At the DFT-PBEsol level, the HfPdCu (1 1 0) surface (I4mm) (11.9 Å thick layer) shows a mean density of states in a window of roughly ±0.2 eV centred on E_F of 0.530 states/eV per atom.
According to DFT-PBEsol, the Nb4WMo5 (1 1 0) surface (P4/mmm) (6.8 Å thick layer) has a mean density of states in a window of roughly ±0.2 eV centred on E_F of 1.199 states/eV per atom.
At the DFT-r2SCAN level, the MnCo4Ni4 (1 0 0) surface (I4/mmm) (7.4 Å thick layer) shows a mean density of states in a window of roughly ±0.2 eV centred on E_F of 0.914 states/eV per atom, a spin polarization near the Fermi level of -71.09 % and a highest spin magnetic moment among all atomic sites of 3.618 μB.
According to DFT (LDA), Nb3S4 (P-3m1) has a mean density of states in a window of roughly ±0.2 eV centred on E_F of 0.339 states/eV per atom.
According to DFT (LDA), the K2NiF4-type K2CoF4 (0 0 1) surface (6.5 Å thick layer) has a mean density of states in a window of roughly ±0.2 eV centred on E_F of 0.651 states/eV per atom, a spin polarization near the Fermi level of -98.10 % and a highest spin magnetic moment among all atomic sites of 2.622 μB.
According to DFT-r2SCAN, the K2N2Cl (0 1 0) surface (C2/m) (8.4 Å thick layer) has a mean density of states in a window of roughly ±0.2 eV centred on E_F of 0.640 states/eV per atom.
According to DFT-HSE06, the Au4Al (1 0 0) surface (I4/m) (10.8 Å thick layer) has a mean density of states in a window of roughly ±0.2 eV centred on E_F of 0.249 states/eV per atom.
At the DFT-r2SCAN level, the MgY2Se3 (1 0 0) surface (I4/mmm) (7.9 Å thick layer) shows a mean density of states in a window of roughly ±0.2 eV centred on E_F of 0.453 states/eV per atom.